monoclinic Rb2Be(SO4)2·2H2O [P21/c, No. 14] | r²SCAN | band gap E_g neglecting spin-orbit coupling (r2SCAN): 5.84 eV
monoclinic C13H16O5 [C2, No. 5] | r²SCAN | band gap E_g neglecting spin-orbit coupling (r2SCAN): 4.06 eV